When Cr4ZnGeC2 [#187] is calculated with SevenNet-l3i5 (machine-learned potential), the formation energy is -0.18 eV/atom. When cubic perovskite BaTiO3 ((001) plane strained biaxially by +2%) is calculated with rigid-ion Morse (force field), the energy relative to the unstrained cell is 6.261 meV/atom and the mean in-plane stress, positive in tension is 3.805 GPa. We ran DFT-r2SCAN on SnAl7 [#123] and found that its volume is 17.4 Å³/atom. When Bi3SbTe6 [#160] ((0001) plane strained biaxially by +2%) is calculated with PBE+D3(BJ), the volume is 33.7 Å³/atom.